r2SCAN-D4//ωB97X-D3(BJ) gives the gas-phase abstraction Sc(Me-amd)3 + CH3 → Sc(CH3NC(CH2)NCH3)(Me-amd)2 + CH4 (Me-amd: N,N'-dimethylacetamidinate) (remark: the same calculation in ωB97M-V missed its lab check on transition metals' reaction enthalpies) a 298 K reaction enthalpy of -37.4 kJ mol⁻¹.